Computed values

When Se5S (space group C2) is calculated with r²SCAN+D4, the density is 4.35 g/cm^3 and the energy above the convex hull of competing phases is 18 meV/atom.